CsCuClI (Cmcm) was studied in r²SCAN, where its electron effective mass m* equals 0.31 m0.
francium cesium sodium hydride (Fr2Cs3NaH6) (Cm, no. 8) was studied in HSE06, where its electron effective mass m* equals 0.46 m0.